According to r²SCAN+rVV10, the reaction Mo(CO)6 → Mo(CO)5* + CO at a full inhibitor layer of 2,2,6,6-tetramethyl-3,5-heptanedione (enol) (bound by Hthd + OH* → C11H19O2* + H2O; 1.4 per nm²), less one molecule per cell, on amorphous SiO2 with 4.1 OH per nm² (1.45 nm² cell) (remark: not checked against measurements; from a constrained structure, not a true saddle; one patch of a glass that a learned potential made; the slab has a lower form) has a ΔE_TS (vs. separated reactants) of 0.59 eV, an energy barrier with respect to the adsorbed state of 1.44 eV and an E_TS(inhibited) − E_TS(uninhibited), each at its best site of 0.22 eV.